cubic Ni2TaAl (Fm-3m, No. 225), DFT-r2SCAN optimised crystal structure by HSE (remark: the lattice has imaginary phonons at 295 K in one or more functionals) => product ρλ of resistivity and mean free path (constant mean free path) 13.2 ×10⁻¹⁶ Ω m²
glassy InGaZnO4, O atom (bonded to 2 In and 1 Ga; 3.40 Å from the defect) at an O vacancy (charge +2; the missing O was bonded to 2 In and 2 Zn; nearest metals Zn at 2.1 Å, In at 2.3 Å, In at 2.4 Å, Zn at 2.6 Å and Ga at 3.2 Å) by LAK on r2SCAN geometries (remark: such values missed their lab check; a learned potential made the glass) => quadrupole coupling C_Q of ¹⁷O 4.28 MHz
silicon-I, (Sb_{Si}–C_{Si}) defect complex, charge -1, Cs but nearly C3v symmetry, local vibrational mode: the 2nd highest of 2 by r²SCAN => harmonic wavenumber 750 cm-1, harmonic wavenumber (64-site cell, one k-point) 710 cm-1, harmonic wavenumber (¹³C in place of ¹²C at the defect's C) 727 cm-1, harmonic wavenumber (³⁰Si in place of ²⁸Si at a Si 1.89 Å from the defect's C) 747 cm-1
clean molybdenum (110) surface, reaction [C6H5N]H* + MoCl5 → [C6H5N]MoCl4* + HCl at a full inhibitor layer of aniline (bound by aniline → C6H6N* + ½ H2; 2.6 per nm²), 1.54 nm² surface unit cell, gas-phase pressure of 10 Pa by transition-state theory on optB88-vdW//r2SCAN+rVV10 (remark: not checked against measurements; each molecule is taken to wait as the bound ion; the adsorbed precursor is ionized, so this holds only at about one per cell; with estimated vibrations) => log10 of the net rate per site in s⁻¹, ignoring competing reactions (250 °C) -2.3, log10 of the net rate per site in s⁻¹, ignoring competing reactions (400 °C) 0.9, log10 of the net rate per site in s⁻¹, ignoring competing reactions (550 °C) 2.0
freestanding HfO2 membrane with (001) faces and 6 cation layers, derived from the monoclinic P21/c polymorph, Cl substituted for O at 2 Cl per O, 1 O replaced per 26 Å² on each face by one-shot HSE06 on r2SCAN+rVV10 orbitals and geometries (remark: not checked against measurements; the k-mesh can miss a band edge) => electron affinity (from the bulk band edge, mean of both faces) 3.37 eV
WCl5/α-quartz SiO2(0001), geminal silanol density 9.7 nm⁻², adsorbed without dissociation, 0.70/nm² by ωB97M-V//r2SCAN+rVV10 (remark: the same calculation in r2SCAN+rVV10 missed its lab check) => adsorption energy (negative if bound) -1.02 eV
SiI4 adsorbate on a clean TiSi2(001) substrate (C54 phase), coverage 0.64 per nm², reacted: split into Si (on Si and Ti) and 4 × I (on Ti), 4 I-Si bonds opened by rev-vdW-DF2 (remark: not checked against measurements; the thin slab distorts; the surface is metastable, as it has a lower form; other products may be lower) => reactive adsorption energy from the gas (negative if exothermic) -6.35 eV
ferroelectric orthorhombic phase of HfO2 with 25% Zr on cation sites, the dopants filling neighbouring cation layers perpendicular to [100] one after another, zero stress, Hf24Zr8O64 supercell, lowest-energy unconstrained polarization switching path found for 32 formula units by HSE06 on r2SCAN+rVV10 geometries (remark: not checked against measurements) => switching barrier 68.5 meV per formula unit